Calculated properties

At the HSEsol level, Ni₂Co₃CuS₈ (space group R3m) shows a N(E) within ~0.4 eV of E_F of 0.320 states/eV per atom. At the OFR2 level, Vac(Hf)[0] (12-fold site) in Bi₂GaHf₆ (space group P6̄2m) (cell size N_atoms = 27) shows a N(E) within ~0.4 eV of E_F of 0.599 states/eV per atom. According to r2SCAN meta-GGA, Hf9In2Al (space group P4/mmm) has a N(E) within ~0.4 eV of E_F of 0.789 states/eV per atom. At the HISS level, RhPd2In4 (space group I4/mmm) shows a N(E) within ~0.4 eV of E_F of 0.358 states/eV per atom. At the GGA-PBEsol level, As(Mn)[0] in MnLiAs (space group P4/nmm) (cell size N_atoms = 24) shows a N(E) within ~0.4 eV of E_F of 0.310 states/eV per atom, a spin polarisation near the Fermi level of -26.51 %, a total magnetization of the cell of 4.168 μ_B and a largest atomic spin magnetic moment of 3.419 μ_B. According to LAK, Al₁₇Nb (space group R3m) has a N(E) within ~0.4 eV of E_F of 0.385 states/eV per atom. At the r2SCAN meta-GGA level, Nᵢ[0] in Zr₄C₃P (space group R3̄m) (cell size N_atoms = 32) shows a N(E) within ~0.4 eV of E_F of 0.174 states/eV per atom. According to vdW-DF2, Nb₅TaAs₃P₃ (space group Imm2) has a N(E) within ~0.4 eV of E_F of 0.290 states/eV per atom. According to r2SCAN meta-GGA, CdSnSe₂ (space group P4/mmm) has a N(E) within ~0.4 eV of E_F of 0.155 states/eV per atom. According to r2SCAN meta-GGA, Vac(Au)[0] in ZnAuY₂ (space group P4/mmm) (cell size N_atoms = 32) has a N(E) within ~0.4 eV of E_F of 0.657 states/eV per atom. According to rev-vdW-DF2, Vac(Zn)[0] in Al₆Zn₂Sr (space group P4/mmm) (cell size N_atoms = 36) has a N(E) within ~0.4 eV of E_F of 0.418 states/eV per atom. According to rev-vdW-DF2, Sb(Se) (site 2 of 3) in Nb₂PdSe₆ (space group C2/m) (1 in every 30 substituted) has a N(E) within ~0.4 eV of E_F of 0.280 states/eV per atom. According to r2SCAN meta-GGA, Sc(La) in Pd₂LaMg₂ (space group I4/mmm) (1 in every 5 substituted) has a N(E) within ~0.4 eV of E_F of 0.504 states/eV per atom. At the GGA-PBEsol level, Mo(Fe) in Ir₃Fe (space group Pm3̄m) (1 in every 8 substituted) (remark: doubtful) shows a N(E) within ~0.4 eV of E_F of 1.086 states/eV per atom, a spin polarisation near the Fermi level of 11.91 %, a total magnetization of the cell of 13.72 μ_B and a largest atomic spin magnetic moment of 2.532 μ_B. At the optB86b-vdW level, Baᵢ[0] in Mg₄BaGe₃ (space group P4/mmm) (cell size N_atoms = 32) shows a N(E) within ~0.4 eV of E_F of 0.211 states/eV per atom. According to BEEF-vdW, Ta2RuRhGaAl (space group Amm2) has a N(E) within ~0.4 eV of E_F of 0.485 states/eV per atom. According to GGA-PBEsol, Ta(V) (site 1 of 3) in NiVNb (space group Amm2) (1 in every 12 substituted) has a N(E) within ~0.4 eV of E_F of 1.129 states/eV per atom. At the GGA-PBEsol level, Au(Ni) in inverse spinel Fe₂NiO₄ (space group Imma) (1 in every 4 substituted) (remark: doubtful) shows a N(E) within ~0.4 eV of E_F of 0.647 states/eV per atom, a spin polarisation near the Fermi level of -71.49 % and a largest atomic spin magnetic moment of 3.303 μ_B. At the HSE06 hybrid DFT level, In(Sn) in SnCuCa (space group Pnma) (1 in every 8 substituted) shows a N(E) within ~0.4 eV of E_F of 0.342 states/eV per atom. At the r²SCAN+rVV10 level, Pd₅CrP (space group P4/mmm) shows a N(E) within ~0.4 eV of E_F of 0.620 states/eV per atom, a spin polarisation near the Fermi level of 66.41 % and a largest atomic spin magnetic moment of 3.578 μ_B. According to r²SCAN+rVV10, F(O) (5-fold site) in güggenite (Cu₂MgO₃) (16.7% F doping) has a N(E) within ~0.4 eV of E_F of 0.436 states/eV per atom. At the r2SCAN meta-GGA level, Ga(Al) (next to 9 Al and 3 Cr) in α-Al₈Cr₅ (space group R3m) (1 in every 16 substituted) (remark: doubtful) shows a N(E) within ~0.4 eV of E_F of 0.511 states/eV per atom, a spin polarisation near the Fermi level of -25.89 %, a total magnetization of the cell of 7.993 μ_B and a largest atomic spin magnetic moment of 2.231 μ_B. According to r²SCAN+SOC, Ti(Cu)[0] in Ga₂CuNiIr₂Ti₂ (space group P4̄m2) (cell size N_atoms = 32) has a N(E) within ~0.4 eV of E_F of 0.696 states/eV per atom. At the GGA-PBEsol level, Au(Ag) (site 2 of 3) in Ag₃MgCa₄ (space group P4/mmm) (1 in every 12 substituted) shows a N(E) within ~0.4 eV of E_F of 0.724 states/eV per atom.